According to revPBE, the (001) surface of rock-salt TiC in Fm-3m (12.9 Å film) has a calculated band gap of 0.00 eV.